Formula	Functional	net change in energy since the start [eV]
Si supercell with 1 additional C, 2 additional Si and a net charge of +2 (structure no. 515456)	DFT (r2SCAN)	-3.46